DFT results

Q: What does r2SCAN meta-GGA give for MgBaSiO4 [P63, #173]?
A: The hole mass parallel to the c-axis is 6.3 m0.

Task: estimate the r2SCAN+U result for TbYCr2O8 [F222].
Answer: mh* (∥ a) 3.1 m0, mh* along b 10 m0 and hole mass parallel to the c-axis 11 m0

Task: estimate the r2SCAN meta-GGA result for RuSnTe [P21/c, #14].
Answer: effective mass of holes along c* 0.58 m0, mh* along b 0.67 m0 and mh* (∥ a) 0.90 m0

Task: estimate the r2SCAN+U result for V4TiMnO12 [C2, #5].
Answer: mh* along b 3.7 m0 and mh* (∥ a) 4.7 m0

Task: estimate the r2SCAN meta-GGA result for La2O2(SeO3) [Pc].
Answer: mh* (7° from c*) 2.9 m0 and hole effective mass mh* at 7° from [100] 7.5 m0

Task: estimate the r2SCAN+U+rVV10 result for CoRb2I4 [P21/m, #11].
Answer: mh* along b 1.4 m0, hole effective mass at 2 degrees from the direction perpendicular to the bc plane 5.3 m0 and hole effective mass at 2° from the c axis 14 m0

Q: What does r2SCAN+U give for VOF [Pnma, #62]?
A: The hole mass parallel to the c-axis is 2.0 m0, the mh* along b is 6.7 m0 and the mh* (∥ a) is 8.2 m0.

Task: estimate the r2SCAN+rVV10 result for HgTl2SiTe4 [I-42m, #121].
Answer: m* of holes parallel to the (001) plane 0.40 m0 and hole mass parallel to the c-axis 2.5 m0

Q: What does r2SCAN+rVV10 give for ZnKSb [P-6m2, #187]?
A: The m* of holes parallel to the (001) plane is 0.24 m0 and the hole mass parallel to the c-axis is 5.1 m0.

Q: What does r2SCAN+rVV10 give for Al2CaBa2P4 [C2/m, #12]?
A: The hole effective mass at 7° from the c axis is 0.48 m0, the mh* along b is 1.0 m0 and the hole effective mass at 7 degrees from the direction perpendicular to the bc plane is 2.0 m0.

Task: estimate the r2SCAN+U result for Tl2Ni(SO4)2·6H2O [P21/c, #14].
Answer: hole effective mass mh* at 7° from [100] 5.5 m0, mh* along b 8.8 m0 and mh* (7° from c*) 14 m0

Q: What does r2SCAN+rVV10 give for Cd2Sr2KSb3 [Pnma, #62]?
A: The mh* along b is 0.27 m0, the mh* (∥ a) is 0.60 m0 and the hole mass parallel to the c-axis is 0.90 m0.

Q: What does r2SCAN+rVV10 give for Mg2AgCs3Cl8 [P-3m1, #164]?
A: The m* of holes parallel to the (001) plane is 6.0 m0.

Q: What does r2SCAN meta-GGA give for VCaSeO6 [P-31c, #163]?
A: The m* of holes parallel to the (001) plane is 4.3 m0.

Q: What does r2SCAN meta-GGA give for SnPO4 [P21/c]?
A: The mh* along b is 4.2 m0, the hole effective mass at 8° from the c axis is 7.5 m0 and the hole effective mass at 8 degrees from the direction perpendicular to the bc plane is 12 m0.

Task: estimate the r2SCAN+U result for NaCoC2O6 [R-3, #148].
Answer: m* of holes parallel to the (001) plane 4.0 m0 and hole mass parallel to the c-axis 25 m0